First-principles data

Calculations on the (101̄7) face of BaPt₃ in R3̄m, rhombohedral with r2SCAN yield a work function of 2.46 eV.
With r2SCAN+rVV10, we obtain for the (001) face of Ba₅Si₃ in I4/mcm, tetragonal a work function of 3.09 eV.
With r2SCAN, we obtain for the (0001) face of Cs₂Li₇Pt₁₄ in P6̄, hexagonal a work function of 1.14 eV.
With r2SCAN, we obtain for the (010) face of RaSrNi₂Si₂ in Pmc2₁, orthorhombic (non-spin-polarized) a work function of 1.91 eV.
Calculations on the (111) face of Pt₂TiSn in Fm3̄m, cubic with r2SCAN+rVV10 yield a work function of 4.75 eV.
Calculations on the (213̄0) face of Li₂Ir in P6/mmm, hexagonal with PBE yield a work function of 3.59 eV.
Calculations on the (10-10) surface of UB2 in P6/mmm with PBE yield a work function of 2.70 eV. Experimentally, UB2 (P6/mmm) has a work function of 3.3 eV (extrapolated to 0 K from linear high-temperature dependence).
Calculations on the (102) face of famatinite Cu₃SbS₄ in I4̄2m, tetragonal with r2SCAN yield a work function of 5.38 eV.
Calculations on the (010) surface of HfPtPb in Cmcm with r2SCAN+rVV10 yield a work function of 4.21 eV.
With PBE, we obtain for the (111) face of SrSn in Cmcm, orthorhombic a work function of 3.33 eV.
With r2SCAN+rVV10, we obtain for the (331) face of Zr₂ReCu in Fm3̄m, cubic a work function of 3.85 eV.
Calculations on the (001) face of BaTh₃Si₄ in Pmmn, orthorhombic with PBE yield a work function of 2.18 eV.
Calculations on the (11-20) surface of BeZnAl6As8 in P3m1 with r2SCAN yield a work function of 5.51 eV.
Calculations on the (012) surface of Ir2Si in Pnma with r2SCAN yield a work function of 5.07 eV.
Calculations on the (101) face of BaPtCd in Pnma, orthorhombic with r2SCAN yield a work function of 2.21 eV.
With r2SCAN, we obtain for the (100) face of Ca₃AcCu₃Si₃ in P2₁/m, monoclinic a work function of 2.31 eV.